Calculated properties

1. aqueous cleavage of the Ge-O bond of Ge(GeH3)3-OH (a cluster model of germanium) by water, associative mechanism, in pure water, 3 extra water molecules treated explicitly: ωB97M-V/SMD//B3LYP-D4 (remark: this method missed its lab check; the change with temperature is unreliable) effective activation Gibbs energy at 80 °C (maximum rise above the lowest preceding minimum, reactants included) 115.9 kJ mol⁻¹, log10 k (Eyring, per bond, k in s⁻¹, 80 °C, pure water) -4.3, effective activation Gibbs energy at 160 °C (maximum rise above the lowest preceding minimum, reactants included) 129.1 kJ mol⁻¹, log10 k (Eyring, per bond, k in s⁻¹, 160 °C, pure water) -2.6